Hf adatom on free-standing O-doped 1H-MoTe2 monolayer (one upper-face Te replaced by O) | RPBE on r²SCAN+rVV10 geometries (remark: the same calculation in r2SCAN+rVV10 missed its lab check; the atom pulls one of the sheet's from its place) | Eb at the lowest-energy site, relative to the free atom (positive = bound) 4.97 eV | ΔE_min (ref. adatom on pristine sheet) -3.68 eV
substitutional C on the Si site near the interface of nitrided SiO2 on 4H-SiC(11-20), 0.9 Å into the 4H-SiC from interface 1, at a site bonded to 1 C + 2 N + 1 O | HSE06 hybrid DFT (remark: one site in one model; one charge is only metastable; this method missed its lab check) | (0/-1) charge transition level above the VBM of amorphous SiO2 5.95 eV | (0/-1) charge transition level below the CBM of amorphous SiO2 1.52 eV | E(-1/-2) − EV in terms of the 4H-SiC valence band edge 3.84 eV | EC − E(-1/-2) for 4H-SiC -0.71 eV | (-1/-2) charge transition level above the VBM of amorphous SiO2 6.38 eV | (-1/-2) charge transition level below the CBM of amorphous SiO2 1.10 eV
hexagonal lanthanum oxide [P-3m1, No. 164], C_La defect, M_tot = 1 μ_B at q = 0, M_tot = 0 μ_B at q = -1, metastable state at q = 0 | HSE06 hybrid DFT (remark: it has rearranged away from the named sites; one charge is never the lowest (negative U); such energies were too low in their lab check) | vertical emission energy for radiative electron capture at charge state 0 0.66 eV | vertical optical transition energy for electron ionization at q = -1 4.49 eV
amorphous indium gallium zinc oxide with an atomic ratio of In:Ga:Zn = 1:3:6, O atom (bonded to 1 In, 1 Ga and 1 Zn at 1.82 to 2.21 Å), sample 6, generated by quenching, no defect introduced | HSE06 on r²SCAN geometries (remark: such values missed their lab check; a learned potential made the glass) | ¹⁷O quadrupolar coupling constant C_Q 3.76 MHz
a-In-Ga-O (cation ratio In:Ga = 2:1), O atom (bonded to 3 Ga at 1.81 to 2.00 Å), sample 6, generated by quenching, no defect introduced | HSE06 on r²SCAN geometries (remark: such values missed their lab check; a learned potential made the glass) | ¹⁷O quadrupolar coupling constant C_Q 5.53 MHz
second transition state in the aqueous cleavage of the Ge-N bond of GeF3-NH2 (a cluster model of the oxidised surface of a nitride of Ge) by H2O2 (keeping its O-O bond), 3 further explicit waters, etchant at 1 mol/L, associative path; at this point: H transfer | B3LYP-D4/C-PCM | Ge-N bond distance (bond to the leaving group) 1.823 Å | imaginary frequency magnitude 409 cm⁻¹
SiO2 on Si0.75Ge0.25(110) strained to Si, Si atom (bonded to 4 O at 1.59 to 1.63 Å; 3.4 Å from the defect's centre; 2.5 Å into the amorphous SiO2 from the interface) at interstitial H (charge -1; 0.1 Å into the Si0.75Ge0.25 from the interface) in a stack | HSE06 ΔSCF (remark: atoms' shifts narrowly missed their lab check; one small model of the interface; the frozen core made Si's shifts 12% too large in test molecules; includes this model's interface dipole) | Si 2p core-level shift relative to the mean binding energy inside defect-free Si0.75Ge0.25 2.68 eV
amorphous SiO2 with 4.1 × 10¹⁴ F atoms/cm², etch step (*O)3SiF + H2O(g) → (*O)2SiF(OH) + *OH (H2O breaking the Si-O back bond), reacting Si: initial d(Si-F) = 1.56 Å, d(Si-O) = 1.61, 1.62, 1.64 Å, 1.62 Å bond broken, 1.45 nm² supercell | HSE06-D3(BJ)//r²SCAN+rVV10 with a ωB97M-V cluster correction (remark: not checked against measurements; one patch of a glass that a learned potential made; one site of one small amorphous model; the surface is metastable, as it has a lower form) | reactant adsorption energy (negative if bound) -0.25 eV | E_rxn (product minus isolated reactants) -1.02 eV
aluminum nitride, N_i defect, μ_tot(q = 0) = 1 μB, μ_tot(q = -1) = 0 μB | r2SCAN meta-GGA (remark: such energies were too low in their lab check) | vertical emission energy for radiative electron capture at charge state 0 1.52 eV | vertical optical transition energy for electron ionization at q = -1 3.93 eV | vertical photoluminescence energy for hole capture at charge -1 0.98 eV | vertical photoionisation energy for hole release from charge state 0 3.39 eV
silicon, Au_Si–Mn_i complex, μ_tot(q = +1) = 3 μB, μ_tot(q = 0) = 4 μB | DD-r²SCAN (remark: may be a broken-symmetry spin state; such values missed their lab check) | photoluminescence linewidth at 0 K for recombination of a conduction-band electron with the defect in charge state +1 0.09 eV | full width at half maximum of the emission band at 0 K for hole capture at charge 0 0.10 eV
Co at the Σ19 (331)[1-10] symmetric tilt grain boundary in fcc Cu, substituting for Cu, 3.59 solute atoms per nm² | r2SCAN meta-GGA (remark: the solute's site lies off the boundary plane) | min. Co-Cu interatomic distance, d_min 2.44 Å | shortest cobalt-cobalt distance 2.53 Å | cobalt solute charge by Bader partitioning 0.15 e | normal expansion relative to the clean grain boundary 0.01 Å | moment on the Co solute atom 1.81 Bohr magnetons
the reactant complex of the gas-phase protolysis Ir(Me-amd)(CO)2 + HCOOH → Ir(HCOO)(CO)2 + HMe-amd, singlet; HMe-amd: N,N'-dimethylacetamidine, Me-amd: N,N'-dimethylacetamidinate | PBE0-D3(BJ)//ωB97X-D3(BJ) (remark: not checked against measurements) | enthalpy change from the free reactants at 298 K -42.3 kJ mol⁻¹